compound, system, method, ¹⁷O isotropic hyperfine coupling constant [MHz], anisotropic ¹⁷O hyperfine coupling constant b (A∥ = a + 2b) [MHz], oxygen-17 quadrupole coupling constant (QCC) [MHz], integrated spin magnetization in the atom's Voronoi volume [electrons]
monoclinic HfO2, "nearest-neighbor In_{Hf}–Zr_{Hf} pair, charge +1, spin 1, about C1 symmetry, nucleus: O with 1 Zr at 2.15 Å, 1 In at 2.20 Å and 1 Hf at 2.28 Å, with the most spin", DD-PBE0 on HSE06 geometries, -21.9, -60.0, -13.6, 0.824